DFT results

GeSiS3 in P21/c by r2SCAN => bulk modulus 14 GPa
LaPtAl3 in I4mm by r2SCAN => bulk modulus 98 GPa
Cu4AgSn in F-43m by r2SCAN => bulk modulus 124 GPa
Fe2Al4O9 in P-3c1 by r2SCAN+U => bulk modulus 242 GPa